Computed values

At the r2SCAN with HSE06 band edges level, the point defect V_Ga in Cu₃In₂GaSe₆ (space group C2, No. 5) shows a (-/2-) charge transition level above the VBM of 0.34 eV, a (-/2-) charge transition level below the CBM of 0.61 eV, a (2-/3-) charge transition level above the VBM of 0.60 eV and a (2-/3-) charge transition level below the CBM of 0.35 eV.

At the r2SCAN+rVV10 with HSE06 band edges level, the point defect F_O in C₉H₇NO₄Zn (space group C2/c, No. 15) (site 8f at 0.06 0.1 0.57) shows a (+/0) charge transition level above the VBM of 3.03 eV, a (+/0) charge transition level below the CBM of 1.66 eV, a (0/-) charge transition level above the VBM of 4.41 eV and a (0/-) charge transition level below the CBM of 0.29 eV.